Computed values

HSE06 hybrid DFT run on diamond cubic Si [Fd-3m], N(Si) center, N↑ − N↓ equivalent to 1 μB at q = 0 and 0 μB at q = -1 (remark: such values missed their lab check) finished: PL FWHM (0 K, hole capture, initial charge -1) = 0.20 eV
DD-r²SCAN run on beta-Si3N4, Sb(Si) center, N↑ − N↓ equivalent to 0 μB at q = +1 and 1 μB at q = 0 (remark: one charge is never the lowest (negative U); such values missed their lab check) finished: free-to-bound emission linewidth at 0 K (electron capture in charge state +1) = 0.55 eV, PL FWHM (0 K, hole capture, initial charge 0) = 0.62 eV